First-principles data

cubic aluminum phosphide / GFN1-xTB (tight binding) / cell volume per atom: 21.5 Å3/atom